First-principles data

| Crystal | Space group | System | Method | Remark | Result |
|---|---|---|---|---|---|
| bare (010) face of beta-phase Ga2O3 | - | reaction Ga(OiPr)* + iPrOH(g) → Ga(OiPr)2* + H* (on O) at a top Ga atom (originally bonded to 3 O), cell area 1.37 nm² | r2SCAN+rVV10 | not checked against measurements; a state may be metastable; the surface is metastable, as it has a lower form | energy change on ligand uptake -2.55 eV |
| Ta impurity at the Σ5 (310)[001] symmetric tilt grain boundary in face-centered cubic Ir | - | most favorable segregation site, 1 solute per 0.94 nm² | DFT-r2SCAN | - | shortest Ta–Ir interatomic distance involving the solute 2.64 Å; Ta solute charge from Bader analysis 1.79 e; Voronoi volume of the Ta solute 14.3 Å3 |
| cadmium(II) telluride | - | substitutional lead impurity at the cadmium site, spin magnetic moments of 0 and 1 μB in charge states +2 and +1, respectively | DFT-HSE06 | such values missed their lab check | FWHM at 0 K of the luminescence from electron capture by a centre of charge +2 0.16 eV |
| scandium trialuminide | Pm-3m | substitutional yttrium impurity at the aluminum site | DFT-r2SCAN | not checked against measurements | solution energy of Y relative to bulk Y and bulk Al 1.89 eV |
| bond-breaking step that turns adsorbed HfI3 into adsorbed HfI2 plus iodine adatom on Hf/N-terminated HfN(100) | - | - | RPBE//rev-vdW-DF2 | this method puts whole depositions too far uphill | reaction energy relative to isolated adsorbed species, without coadsorbate interactions -0.28 eV |
| titanium(III) nitride | Fm-3m | rhodium interstitial | PBEsol on r2SCAN geometries | not checked against measurements | Rh defect formation energy (reference: elemental bulk Rh) 9.55 eV |
| CH3NH2_ads → CH2NH2_ads + H_ads on aluminum-terminated NiAl(100) | - | - | optB88-vdW//rev-vdW-DF2 | the same calculation in rev-vdW-DF2 missed its lab check | activation energy (Ea) relative to the adsorbed reactant state 1.27 eV; energy of the activated complex relative to the reactant in the gas phase -0.21 eV |
| the reaction HCOOH* → HCO* + OH* on Rh(111) precovered with 1.9 acac per nm² | - | 1.57 nm² cell, acac: acetylacetonate | RPBE//rev-vdW-DF2 | not checked against measurements | reaction energy relative to isolated adsorbed species, without coadsorbate interactions 0.35 eV |
| monoclinic zirconium(IV) oxide | P2_1/c | pair made of a substitutional niobium impurity at the zirconium site and a substitutional strontium impurity at the zirconium site, charge -2, spin 1/2, about C1 symmetry, nucleus: Sr with 7 O at 2.29 to 2.48 Å, part of the defect, 3.34 Å from the atom with the most spin | DD-PBE0 on HSE06 geometries | the isotropic part lacks core polarization | isotropic ⁸⁷Sr hyperfine coupling constant -0.29 MHz; ⁸⁷Sr anisotropic hyperfine coupling b (A∥ = a + 2b) -0.12 MHz |
| a single Ru adatom on monolayer MoSe2 | - | - | transition-state theory on rev-vdW-DF2 | the same calculation in r2SCAN+rVV10 missed its lab check on barriers; the prefactor is assumed, and may be tenfold off | single-path hopping rate in the most favorable direction at 25 °C 1.8e-05 s⁻¹; single-path hopping rate in the most favorable direction at 100 °C 0.077 s⁻¹; single-path hopping rate in the most favorable direction at 250 °C 1100 s⁻¹; single-path hopping rate in the most favorable direction at 400 °C 240000 s⁻¹ |
| elemental silicon | - | pair made of substitutional tin and a chromium interstitial, +1 charge state, S = 5/2, near-C2v symmetry | DFT-HSE06 | - | N↑ − N↓ summed over all Cr atoms 3.99 electrons; N↑ − N↓ summed over all Si atoms 0.96 electrons; N↑ − N↓ summed over all Sn atoms 0.05 electrons |
| baddeleyite-type hafnium(IV) oxide | - | pair made of a substitutional tungsten impurity at the hafnium site and a missing oxygen atom, charge +1, spin 1/2, on the O site with 4 Hf at a mean 2.20 Å, about C1 symmetry, nucleus: Hf with 6 O at 2.04 to 2.20 Å, 3.4 Å from the atom with the most spin | DFT-HSE06 | hardly checked against measurements for such a metal; the isotropic part lacks core polarization | isotropic hyperfine coupling constant of ¹⁷⁷Hf -22.1 MHz; ¹⁷⁷Hf anisotropic hyperfine parameter b (A∥ = a + 2b) -1.86 MHz |
| θ-Al2O3 | C2/m | interstitial K, in the lowest form on its migration path | DFT-r2SCAN | not checked against measurements | relaxation volume of the defect with charge +1, electron chemical potential at the VBM 19.0 Å3; Ω_rel for q = +1 with EF at the conduction-band minimum 26.1 Å3 |
| the aqueous cleavage of the Si-H bond of SiH(NH2)2-H (a cluster model of hydrogen-rich nitride or polysilazane) by water | - | 3 further explicit waters, in pure water, associative path | PBE0-D3(BJ)/SMD//B3LYP-D4 | this method missed its lab check | complexation free energy at 25 °C (reactant complex minus separated reactants) 8.7 kJ/mol; Gibbs energy of activation for TS1 measured from the separated reactants (Si-O formation and H transfer, 25 °C) 64.4 kJ/mol; ΔG(INT1, adduct) at 25 °C relative to separated reactants 43.3 kJ/mol; Gibbs free energy of the second intermediate (adduct) relative to the separated reactants at 25 °C -15.3 kJ/mol; G(TS3, 2 H transfers) − ΣG(isolated reactants) at 25 °C 9.8 kJ/mol; ΔG(INT3, adduct) vs. separated reactants at 25 °C -34.1 kJ/mol |
| a-In–Ga–Zn–O with cation ratio In:Ga:Zn = 2:3:1 | - | Ga atom (bonded to 4 O; 3.85 Å from the defect) at an O vacancy (charge 0; the missing O was bonded to 2 In, 1 Ga and 1 Zn; nearest metals In at 1.9 Å, Ga at 2.2 Å, Zn at 2.4 Å, In at 2.8 Å and Ga at 3.5 Å) | HSE06 on r2SCAN geometries | such values missed their lab check; a learned potential made the glass | ⁷¹Ga quadrupolar coupling constant C_Q -16.5 MHz |
| α-quartz silicon(IV) oxide | - | pair made of a substitutional sulfur impurity at the oxygen site and a substitutional sulfur impurity at the oxygen site, most favourable atomic arrangement for each defect charge | DD-r2SCAN | depends on the cell's size; not checked against measurements | pressure coefficient of the energy separation from the VBM up to the (+2/+1) level 78 meV/GPa; pressure coefficient of EC − ε(+2/+1) 51 meV/GPa |